According to r2SCAN, Nb2RuTe4 (space group C2/m) has an atomic volume of 23 Å3/atom. According to r²SCAN+D3(BJ)-ATM+SOC, a W(Si) center in A15 trimolybdenum silicide (substituted fraction x = 1/8) has an energy of substitution of 2.5 eV. At the N12 level, Y2Ni4GaGe3 (space group P-4m2) shows a DOS within ~0.4 eV of E_F of 0.604 states/eV per atom. At the BEEF-vdW level, Ru2Cu7Al3 (space group P3m1) shows a C33 of 261.7 GPa, a C44 of 27.30 GPa and a Poisson's ratio ν_H in the Hill approximation of 0.375. According to LDA, the (101) surface of Mg5Pt3 (space group I4/mcm) (7.0 Å film) has an electron work function of 3.5 eV. At the HSE06 level, the (100) surface of Hf4RuRh3 (space group I4/mmm) (9.0 Å film) shows a theoretical E_g of 0.0 eV. At the BLYP level, Ag substituting for Sn in alpha-PbO2-type SnO2 (space group Pbcn) (1 in 8) (remark: doubtful: it includes the strain energy of another functional's geometry) shows an energy of substitution of 5.9 eV. At the r2SCAN level, CsHBr2 (space group I4/mcm) shows a density ρ of 3.486 g/cm^3, an average distance from each atom to its closest neighbor of 2.213 Å, a unit-cell parameter a of 7.757 Å, a lattice parameter c of 9.301 Å and an average bond length from Cs to its 8 closest atoms of 3.742 Å. At the PBEsol level, Sr substituting for Ba (site 2 of 2) in Ba3FeSn2O9 (space group P-3m1) (1 in 9) shows a DOS within ~0.4 eV of E_F of 0.162 states/eV per atom, a near-E_F spin polarization of 10.77 %, a total spin magnetic moment of the cell of 12 μB and a largest atomic spin magnetic moment of 3.101 μB. According to LDA, KNaPdS2 (space group Cmc21) (remark: doubtful) has a hole effective mass (harmonic mean over directions) of 2.306 m_0. According to LDA, Se substituting for Br (site 1 of 2) in Tl2ReBr6 (space group C2/m) (1 in 24) (remark: not the ground state; doubtful: it includes the strain energy of another functional's geometry) has an energy of substitution of 1.2 eV. According to LDA, the (11-20) face of potassium hexafluoroplatinate(V) (space group R-3) (7.4 Å thick) has a theoretical E_g of 0.0 eV.